DFT results

- double perovskite Sr2AlSbO6, P = 15 GPa: PBE+D4 average volume per atom 11.0 Å3/atom